| compound | symmetry | system | method | remark | result |
|---|---|---|---|---|---|
| BaAgZn2 | R-3m | (11-20) surface, 4.5 Å film | DFT-PBEsol | - | electronic density of states near the Fermi level (within about 0.2 eV) 0.762 states/eV per atom |
| (010)-oriented Rb$_2$CaSn$_2$Se$_4$ surface | C2/m | 6.2 Å film | BEEF-vdW | doubtful: it includes the strain energy of another functional's geometry | surface energy γ 0.38 J/m^2 |